We ran DFT (PBEsol) on Sc₄NbV₃Si₄ (space group I-42m, #121) (remark: without LO-TO splitting) and found that its top zone-centre optical mode is 373 cm^-1.

We ran WC on γ′-Ni3Al (space group Pm-3m) (+2% uniaxial strain along [001], other dimensions held) and found that its calculated band gap is 0.00 eV. In experiments on unstrained Ni3Al (Cu3Au type, Pm-3m), the band gap is 0 eV (a metal, no gap).

We ran DFT (PBEsol) on NaBaTa₂O₆ (space group P4/mmm, #123) (remark: without LO-TO splitting) and found that its top zone-centre optical mode is 776 cm^-1.

When CaMgZnWO6 (space group R3) is calculated with DFT (r2SCAN), the mass density is 5.906 g/cm³, the mean nearest-neighbor separation is 1.977 Å, the length of lattice vector a is 5.273 Å, the c lattice constant is 14.35 Å, the Zn–neighbour distance averaged over the 3 closest atoms is 2.073 Å and the Mg–neighbour distance averaged over the 3 closest atoms is 1.978 Å.